Computed values

formula & symmetry & method & mean E$_{vac}$ for a set of vacancies [eV] \\
\hline
Dy5Tm3Ir2In2 & F-43m & r²SCAN & 2.03 \\
tetragonal LuRu$_2$Si$_2$ & I4/mmm & r²SCAN & 2.96 \\
PaRu3 & Pm-3m & r²SCAN & 1.73 \\
orthorhombic LaNiIr & Imma & r²SCAN & 1.11 \\
hexagonal Mg$_2$PtAl & P6$_3$/mmc & r²SCAN & 1.51 \\
orthorhombic HfTa$_3$Ni$_2$ & Fmm2 & r²SCAN & 2.30 \\
triclinic Pt$_7$AuSb$_{16}$ & P$\bar{1}$ & r2SCAN+rVV10 & 2.10 \\
Sc2WAl3 & P4332 & r²SCAN & 1.18 \\
orthorhombic Ca$_4$GeSi$_3$ & Pmm2 & r²SCAN & 1.29 \\
ScHfSb & I4/mmm & r²SCAN & 1.75 \\
orthorhombic Ho$_2$LuRu$_2$Si$_3$ & Cmcm & r²SCAN & 2.57 \\
CoIr4 & I4/m & r²SCAN & 1.98 \\
orthorhombic WCoSi & Ama2 & r²SCAN & 2.09 \\
rhombohedral Sr$_3$Pt$_2$ & R$\bar{3}$ & r2SCAN+rVV10 & 0.85 \\
rhombohedral Sr$_2$IrBe & R3m & r²SCAN & 1.50 \\
cubic Ca$_4$Sb$_3$ & I$\bar{4}$3d & r²SCAN & 0.87 \\
Mn4Pd & Immm & r²SCAN & 1.50 \\
orthorhombic La$_2$Ir$_3$Al$_9$ & Cmcm & r²SCAN & 2.21 \\
Ta2Co3Al & R-3m & r²SCAN & 2.49 \\
tetragonal Y$_5$Rh$_2$Bi & I4/mcm & r²SCAN & 1.00 \\
ZrRhAl2 & Cmcm & r²SCAN & 2.22 \\
orthorhombic SrY$_3$Si$_4$ & Imm2 & r2SCAN+rVV10 & 1.78 \\
monoclinic BaThCuZnSi$_2$ & P2$_1$/m & r²SCAN & 1.91 \\
rhombohedral Ti$_2$Mo$_2$Tc$_2$Al & R$\bar{3}$m & r²SCAN & 2.18 \\